Simulation summary

As3 Be2 P1 Si2 (#6); SevenNet-0 (machine-learned potential); Voigt–Reuss–Hill shear modulus: 21.87 GPa; Hill Young's modulus EH: 59.14 GPa; maximum zone-centre vibrational frequency of the computational cell: 492.0 cm^-1; BeSiP2–BeSiAs2 mixing energy (Pmn21 endmembers as reference): 0.505 meV atom⁻¹; Voigt-Reuss-Hill Poisson ratio ν_VRH: 0.352; speed of sound (longitudinal, polycrystalline): 5.101 km/s
Ba1 Ni9 Sc2 (#166); r²SCAN (remark: doubtful); Voigt–Reuss–Hill shear modulus: 50.93 GPa; Hill Young's modulus EH: 135.6 GPa; elastic constant C11: 197.8 GPa; elastic constant C12: 102.8 GPa; elastic constant C13: 92.63 GPa; elastic constant C33: 234.4 GPa